Q: What does LDA give for Co1 Ni2 Pt1 Si4 [Pm, No. 6]?
A: The DOS within ~0.4 eV of E$_{F}$ is 0.297 states/eV per atom.

Task: estimate the PBEsol result for In$_{Sn}$ in Na3 Sn1 [I4/mmm, No. 139] (1 in 8).
Answer: DOS within ~0.4 eV of E$_{F}$ 0.399 states/eV per atom

Q: What does PBEsol give for Ge2 Ni1 Pt1 [Pmn2$_{1}$, No. 31]?
A: The DOS within ~0.4 eV of E$_{F}$ is 0.320 states/eV per atom.

Q: What does r²SCAN give for Cu$_{Zn}$ in zinc silicon diphosphide [P3m1, No. 156] (25% Cu) (remark: doubtful: the k-mesh, or the interpolation on it, may be too coarse)?
A: The DOS within ~0.4 eV of E$_{F}$ is 0.197 states/eV per atom.

Task: estimate the PBEsol result for a neutral Cu vacancy (next to 8 Al and 6 Cu) in IrCu5Al6 [Pmmm] (24-atom cell).
Answer: DOS within ~0.4 eV of E$_{F}$ 0.259 states/eV per atom

Q: What does r2SCAN+rVV10 give for Co$_{Ru}$ in skutterudite LaRu$_{4}$P$_{12}$ (1 in 8) (remark: doubtful)?
A: The DOS within ~0.4 eV of E$_{F}$ is 0.171 states/eV per atom.

Task: estimate the PBEsol result for Va$_{S}^{0}$ (next to 2 Nb and 1 W) in a sheet of Nb1 S4 W1 (36-atom cell).
Answer: DOS within ~0.4 eV of E$_{F}$ 0.458 states/eV per atom

Task: estimate the PBEsol result for palladium aluminate [Fd$\bar{3}$m, No. 227].
Answer: DOS within ~0.4 eV of E$_{F}$ 0.592 states/eV per atom